Simulation summary

We ran r2SCAN on ordered K₀.₅Na₀.₅Pt₂Si (space group P4/mmm) (ISPIN = 1) and found that its atomic volume is 20 Å^3/atom.

We ran r2SCAN on Na₃Mg₄Zn₆ (space group P6/mmm) and found that its enthalpy of formation is 0.0 eV atom⁻¹.

We ran r2SCAN+rVV10 on Hf₂TiNbTe₂ (space group P4mm) and found that its ρ_calc is 9.04 g cm⁻³, its formation energy ΔEcp relative to the most competing phases is 55 meV atom⁻¹, its atomization energy per atom is 5.55 eV atom⁻¹ and its density of states at the Fermi energy is 0.48 per eV per atom.

When GdGaCl (space group P-3m1) is calculated with r2SCAN+rVV10, the ρ_calc is 5.96 g cm⁻³, the formation energy ΔEcp relative to the most competing phases is -2 meV atom⁻¹, the atomization energy per atom is 4.49 eV atom⁻¹ and the density of states at the Fermi energy is 0.08 per eV per atom.

We ran PBE on NdMgAg₂ (space group Fm3̄m) and found that its enthalpy of formation is -0.3 eV atom⁻¹.

We ran r2SCAN on BaPtSn₂Sb (space group I4mm) and found that its ρ_calc is 8.38 g cm⁻³, its formation energy ΔEcp relative to the most competing phases is 2 meV atom⁻¹, its atomization energy per atom is 4.12 eV atom⁻¹ and its density of states at the Fermi energy is 0.21 per eV per atom.

When GdPdAs (space group R3m) is calculated with r2SCAN, the atomic volume is 21 Å^3/atom.

When MnVO3(SO4) (space group P21) is calculated with r2SCAN+U+rVV10 (remark: the magnetic order is undecided), the total magnetic moment per atom is 0.4 μ_B/atom.

We ran r2SCAN on TiOSe (space group Pmmn) and found that its high-frequency dielectric constant ε∞ (r2SCAN) is 10.94.

When SrAg₄Sb₂ (space group R3̄m) is calculated with PBE, the ρ_calc is 7.56 g cm⁻³, the formation energy ΔEcp relative to the most competing phases is 12 meV atom⁻¹, the atomization energy per atom is 2.76 eV atom⁻¹ and the density of states at the Fermi energy is 0.142 per eV per atom.

We ran PBEsol+DMFT at 600 K with J = 0.1 eV on potassium manganate (space group Pnma) (j: 0.1, double counting: following, kelvin: 600) and found that its proportion of states on the magnetic ions at the poorer edge of the DMFT band gap, defined as 0 if the gap is absent or set by a broad band is 0.0 %.

We ran optB86b-vdW on SbNH₃Cl₅ (space group P1) and found that its formation energy ΔEcp relative to the most competing phases is 138 meV atom⁻¹.